Calculated properties

Ir (Fm-3m), randomly placed Ta atoms on Ir sites, 5.8 per 100 lattice sites, atoms at rest, averaged over directions | r2SCAN + Kubo-Greenwood on PBEsol geometries (remark: spin-orbit coupling, which is left out, would probably raise it) | ρ0 18.4 micro-ohm cm | specific residual resistivity of the defects ρ0/c 3.2 μΩ cm per % of sites
scandium trialuminide (Al₃Sc) (Pm-3m, No. 221), niobium atoms randomly occupying scandium lattice sites, 12% of Sc sites, equivalent to 2.9 per 100 total lattice sites, no thermal vibrations, isotropic average | LDA + Kubo-Greenwood on PBEsol geometries (remark: the extrapolation to zero broadening is over 20% unsure) | ρ0 14.9 micro-ohm cm | specific residual resistivity of the defects ρ0/c 5.2 μΩ cm per % of sites
dicobalt silicide (Co₂Si) (Pnma, No. 62), cobalt atoms randomly occupying silicon lattice sites, defects on 6.2 out of 100 sites in the crystal or 19% of silicon positions, ferromagnetic start, no atomic motion, orientational average, majority and minority spins conducting in parallel | r2SCAN + Kubo-Greenwood on PBEsol geometries (remark: may be somewhat high, as the method gives the perfect crystal a resistivity too; spin mixing could raise it; unreliable and perhaps mostly an artifact, as the method gives even the perfect crystal a sizable resistivity; the host has few or slow carriers, so it may be off severalfold; functionals differ widely on it; any ferromagnetism of this host is weak, and may not be real; this functional tends to overestimate metals' moments) | ρ0 69.3 micro-ohm cm | specific residual resistivity of the defects ρ0/c 11 μΩ cm per % of sites
rhodium metal (Rh) (Fm-3m, No. 225), magnesium atoms randomly occupying rhodium lattice sites, 12.0 defects per 100 lattice sites, static lattice, directionally averaged | LDA + Kubo-Greenwood on PBEsol geometries | ρ0 40.1 micro-ohm cm | specific residual resistivity of the defects ρ0/c 3.3 μΩ cm per % of sites
amorphous Ti72C18N10, melt-quenched, atoms at rest | LDA + Kubo-Greenwood on PBEsol geometries (remark: the same calculation in r2SCAN missed its lab check on glasses; a learned potential made the glass) | zero-temperature resistivity 189 micro-ohm cm